Simulation summary

Calculations on a neutral Sn vacancy (site 1 of 2) in Au4CuInSn6 (R3) (24-atom cell, from the pure elements) with DFT-HSE06 (remark: doubtful: it includes the strain energy of another functional's geometry) yield a formation energy of 0.1 eV.

Calculations on a neutral missing W atom in WNi$_2$ (No. 191) (Ni-rich case, periodic cell with 36 atoms) with PET-OMat-S (machine-learned potential) yield a formation energy of 2.9 eV.

With DFT-PBEsol, we obtain for a neutral missing vanadium atom in VSnS$_4$ (No. 14) (supercell size: 24 atoms, reference: pure elements) a formation energy of 2.9 eV.

Calculations on a neutral missing Se atom (site 3 of 3) in Ba$_2$ZnSe$_3$ (No. 62) (supercell size: 48 atoms, reference: pure elements) with DFT-HSE06 yield a formation energy of 3.8 eV.

With N12, we obtain for a neutral missing Te atom in ZrSnS$_2$Te$_2$ (No. 164) (supercell size: 24 atoms, reference: pure elements) (remark: doubtful: it includes the strain energy of another functional's geometry) a formation energy of 0.0 eV.

With PBEsol+D3(BJ), we obtain for a neutral As vacancy (next to 1 Ga and 3 In) in In5Ga2P4As3 (Cm) (42-atom cell, from the pure elements) (remark: doubtful: it includes the strain energy of another functional's geometry) a formation energy of 2.5 eV.

With DFT-r2SCAN, we obtain for a neutral As-on-P antisite (site 3 of 5) in In6P5As (Pm) (24-atom cell, from the pure elements) a formation energy of 0.0 eV.

Calculations on a neutral Hf vacancy (next to 9 Ag and 1 Pd) in Hf2PdAg3 (P4mm) (24-atom cell, from the pure elements) with optPBE-vdW yield a formation energy of 1.2 eV.

With DFT-HSE06, we obtain for a neutral H interstitial defect in BaIrSbO$_6$ (No. 149) (supercell size: 27 atoms, reference: pure elements) (remark: doubtful: it includes the strain energy of another functional's geometry) a formation energy of -0.9 eV.

With r2SCAN+D3(BJ), we obtain for a neutral missing P atom in Al$_2$PAs (No. 29) (supercell size: 32 atoms, reference: pure elements) (remark: doubtful: it includes the strain energy of another functional's geometry) a formation energy of 3.5 eV.

With DFT-PBEsol, we obtain for a neutral missing Pt atom in Pt$_3$Pd$_5$ (No. 166) (Pt-rich case, periodic cell with 32 atoms) a formation energy of 1.6 eV.

With MACE-MPA-0+D3(BJ) (machine-learned potential), we obtain for a neutral Se-on-Te antisite in Zn4S2SeTe (Pmm2) (32-atom cell, from the pure elements) a formation energy of -0.8 eV.